DFT results

When Cd6SSeTe4 (P3m1) is calculated with Stillinger-Weber (force field), the elastic stiffness constant C<sub>44</sub> is 21.49 GPa, the isotropic Poisson ratio (VRH) is 0.286, the polycrystalline longitudinal sound velocity is 3.691 km/s, the v<sub>t</sub> (polycrystal) is 2.021 km/s and the Debye temperature from elastic wave velocities is 213.0 K.
When MgScIrCu (F-43m) is calculated with MACE-MPA-0 (machine-learned potential), the bulk modulus K is 115 GPa.
We ran rev-vdW-DF2 on Ge<sub>2</sub>SnS<sub>2</sub>Se<sub>4</sub> (P3m1) and found that its formation energy from the elements is -0.2 eV per atom.
When Ba<sub>2</sub>STe (P4/mmm) is calculated with GLLB-SC, the calculated smallest direct gap is 3.507 eV.